DFT results

eta2-AlCu (C2/m, no. 12), (100) in-plane biaxial strain of +2.4%, no out-of-plane cell relaxation / r2SCAN / density of states within about 0.2 eV of the Fermi level: 0.210 states/eV per atom